## Hg7Cd16RhSe16S8 [#1]
r²SCAN+rVV10 results
formation enthalpy: -0.53 eV atom⁻¹

## ZnN2H4Te [#4]
HSE06 results
calculated direct band gap: 3.34 eV

## M'-type YTaO4, substitutional Ba on the Y site
r²SCAN, against HSE06's band edges results
defect acceptor level above the valence band edge: 0.91 eV
energy separation between the deepest defect level and the nearest band edge: 0.91 eV
defect luminescence band maximum: 3.62 eV
classical capture barrier: 2.86 eV

## LaNi2GeSb [#129], (103) slab, non-spin-polarized
r2SCAN results
work function φ: 3.97 eV

## P2-NaCoO2
r2SCAN results
net magnetization: 0.00 Bohr magnetons per atom

## Sn2Te3 [#166], (0001) slab
the study of adsorption in HSE06+D4 (starting from r²SCAN+rVV10's structures) results
E_ads(H) from HSE06+D4: 0.66 eV

## scheelite-type YVO4, substitutional Cu on the Y site
r²SCAN, against HSE06's band edges results
defect acceptor level above the valence band edge: 1.16 eV
energy separation between the deepest defect level and the nearest band edge: 1.49 eV

## NbMoB [#63], (130) slab
PBEsol results
surface energy per unit area: 3.64 J m⁻²

## Sc8RePt2 [#12]
r2SCAN results
net magnetization: 0.00 Bohr magnetons per atom

## VW [#65], (010) slab
r2SCAN results
work function φ: 4.89 eV

## BaAlH5 [#31]
r2SCAN results
bulk modulus: 26 GPa

## AsTe2 [#12]
r²SCAN+D4 results
vacuum-level shift from one side of a freestanding layer to the other: 0.00 eV

## Zr2Cd3 [#139], (001) slab
RPBE results
energy of hydrogen adsorption with the revised Perdew–Burke–Ernzerhof (RPBE) functional: 0.31 eV
adsorption energy of OH calculated with the RPBE functional: 0.18 eV
RPBE-calculated ΔE_ads(H) − ΔE_ads(OH): 0.13 eV

## Sc11Mg9Ni4 [#65]
r2SCAN results
remark: the magnetic order is undecided
net magnetization: 0.07 Bohr magnetons per atom

## Ti6CN [#163], (11-21) slab
PBEsol results
surface energy per unit area: 2.42 J m⁻²

## ZrTaN3 [#62], substitutional In on the Zr site
r²SCAN, against HSE06's band edges results
defect donor level below the conduction band edge: 0.34 eV
energy separation between the deepest defect level and the nearest band edge: 0.12 eV
indium acceptor ionization energy: 0.12 eV